Simulation summary

bilayer of α-In2Se3-type Al2Se3 (fourfold side down) in AbBcA AcCbA stacking, sites lettered from the bottom, anions in capitals; r2SCAN+rVV10 (remark: not checked against measurements; rough, as the gap is nearly or fully closed); energy relative to AbBcA BaAcB stacking: 67.37 meV per unit cell; interlayer spacing between the facing atomic planes: 3.970 Å; electrostatic potential step (vacuum above minus below): -3819.8 mV